First-principles data

formula & space group & system & theory & remark & result \\
\hline
MgSe & Pmmn & - & PBEsol & without LO-TO splitting & highest zone-center phonon frequency 334 cm-1 \\
Au$_{4}$Sn$_{3}$ & I4/mmm & - & r2SCAN & - & lowest optical phonon at the zone centre (negative if imaginary) 17.21 cm⁻¹ \\
Pb$_{2}$MgS$_{2}$Se & P-3m1 & in the Pb$_{2}$CdS$_{2}$Se lattice & PBEsol & - & theoretical smallest direct gap 0.651 eV \\
Zr$_{3}$TaN & Pm-3m & - & HSE06 & - & density of states within about 0.2 eV of the Fermi level 0.449 states/eV per atom \\